First-principles data

formula; space group; method; remark; formation energy [eV per atom]
ZrSeHBr; #160; TM; doubtful: it includes the strain energy of another functional's geometry; -1.31
LaRuAl3; Pm-3m; N12; -; -0.57